Calculated properties

zinc-blende InP (F-43m), N on P's site next to O on P's site, charge +1, Cs symmetry, atom: the defect's N, with 4 In as neighbours by r²SCAN (remark: the structure may be metastable in r2SCAN) -> ωE (stiffest axis, all other atoms clamped) 475 1/cm, ν̃_E (intermediate-stiffness axis, all other atoms fixed) 415 1/cm, Einstein-oscillator wavenumber ν̃_E for one atom vibrating along its axis of smallest force constant in an otherwise rigid lattice 385 1/cm
wurtzite GaN (P6₃mc, hexagonal), calcium at the gallium position adjacent to phosphorus at the nitrogen position, charge 0, C3v symmetry, atom: the defect's P, with 3 Ga and 1 Ca as neighbours by r²SCAN -> ωE (stiffest axis, all other atoms clamped) 421 1/cm, ν̃_E (intermediate-stiffness axis, all other atoms fixed) 418 1/cm, Einstein-oscillator wavenumber ν̃_E for one atom vibrating along its axis of smallest force constant in an otherwise rigid lattice 318 1/cm
wurtzite AlN (P63mc), C on N's site next to O on N's site, charge 0, Cs symmetry, atom: the defect's C, with 4 Al as neighbours by RPBE at r2SCAN's lattice -> ωE (stiffest axis, all other atoms clamped) 780 1/cm
zincblende GaAs (F-43m, cubic), oxygen at the arsenic position adjacent to silicon at the arsenic position, charge 0, Cs symmetry, atom: the defect's O, with 3 Ga as neighbours by r²SCAN -> ωE (stiffest axis, all other atoms clamped) 379 1/cm, ν̃_E (intermediate-stiffness axis, all other atoms fixed) 375 1/cm, Einstein-oscillator wavenumber ν̃_E for one atom vibrating along its axis of smallest force constant in an otherwise rigid lattice 251 1/cm
4H-SiC (P6₃mc, hexagonal), sulfur at the carbon position adjacent to sulfur at the carbon position, 4H polytype, charge 0, Cs symmetry, atom: the defect's S, with 4 Si as neighbours by HSE06 at r2SCAN's lattice -> ωE (stiffest axis, all other atoms clamped) 409 1/cm
diamond-cubic Ge (Fd-3m, cubic), bismuth on a lattice site adjacent to sulfur on a lattice site, at the measured lattice, charge -1, Cs symmetry, atom: the defect's S, with 2 Ge as neighbours by r²SCAN -> ωE (stiffest axis, all other atoms clamped) 339 1/cm, ν̃_E (intermediate-stiffness axis, all other atoms fixed) 215 1/cm, Einstein-oscillator wavenumber ν̃_E for one atom vibrating along its axis of smallest force constant in an otherwise rigid lattice 163 1/cm
h-BN (P63/mmc), O on N's site next to Si on B's site, at the measured lattice, charge -2, C1 symmetry, atom: the defect's O, with 2 B as neighbours by r²SCAN -> ωE (stiffest axis, all other atoms clamped) 878 1/cm, ν̃_E (intermediate-stiffness axis, all other atoms fixed) 434 1/cm, Einstein-oscillator wavenumber ν̃_E for one atom vibrating along its axis of smallest force constant in an otherwise rigid lattice 345 1/cm